- ordered GeS0.5Se1.5 (space group Cm, No. 8): r2SCAN+D3(BJ) volume per atom 29 Å3/atom